Calculated properties

Formula & Symmetry & System & Functional & Remark & E_surf [J/m^2] \\
\hline
Fe5Co & Cmmm & (111) surface & r2SCAN & - & 2.8 \\
Hf24InSi15 & Imm2 & (101) slab & r2SCAN & - & 2.2 \\
B2Ir5Mg2Zn & P4/mbm & (110) slab & r2SCAN & - & 1.9 \\
As12Be8P4PbSn7 & P1 & (2-10) slab & r2SCAN & - & 0.9 \\
InNY3 & Pm-3m & (211) slab & r2SCAN & - & 1.4 \\
Ag8AsCd16Ga7S32 & Cm & (120) slab & r2SCAN & - & 0.4 \\
Ba2Ge5Si3O18 & P-6 & (10-12) surface & r2SCAN & may be polar & 1.2 \\
AgAlCd2Se4 & I-42m & (110) slab & r2SCAN+rVV10 & - & 0.5 \\
Ce3Rh4 & R-3 & (11-20) slab & r2SCAN & - & 1.1 \\
Ta3Te2 & P-3m1 & (0001) slab & r2SCAN+D4 & - & 0.2 \\
CuScSi & P-62m & (11-21) slab & r2SCAN & - & 1.6 \\
Ga2TeSe2 & Cc & (010) surface & r2SCAN+rVV10 & - & 0.5 \\
SrLaScO4 & Cmc21 & (100) surface & r2SCAN & - & 1.0 \\
CuK2Se4Ta & Fddd & (012) slab & r2SCAN & - & 0.2 \\
HfMoTc & Imma & (121) slab & r2SCAN & - & 2.8 \\
SiTi2 & I4/mcm & (101) slab & r2SCAN & - & 2.3 \\
Hg4In5Se & R-3m & (113) slab & r2SCAN+rVV10 & - & 0.5 \\
Nb5Te4 & I4/m & (120) slab & PBEsol & perhaps lowered by a distortion & 0.6 \\
BiPr2Sn3 & Cmmm & (151) slab & r2SCAN & - & 0.8 \\
CCo2GeY & Cmcm & (111) slab & r2SCAN & - & 2.0 \\
B2 CoTi & - & (111) slab & r2SCAN & - & 2.7 \\
AgGaMgSe3 & P21 & (10-4) slab & r2SCAN & - & 0.4 \\
BaAl4 & I4/mmm & (100) surface & r2SCAN & - & 0.8 \\
Al31Bi16Sb16Zr & C2 & (210) slab & r2SCAN+rVV10 & - & 0.7 \\
Al3Mn & P-6m2 & (21-32) slab & r2SCAN & - & 1.3 \\
nickel metasilicate & C2/c & (010) slab & r2SCAN+U & - & 1.2 \\
MgCd3Te4 & I-42m & (103) surface & r2SCAN+rVV10 & - & 0.5 \\
CuMgO2 & Cmme & (010) surface & r2SCAN+rVV10 & may be polar & 1.4 \\
famatinite Cu3SbS4 & I-42m & (110) surface & r2SCAN+rVV10 & - & 0.5 \\
O7P2V & C2/c & (001) slab & r2SCAN+U & - & 0.8 \\
GaNbZr & P63/mmc & (21-30) slab & r2SCAN+rVV10 & - & 2.4 \\
Bi2GeTe4 & R3m & (0001) surface & r2SCAN+rVV10 & - & 0.2 \\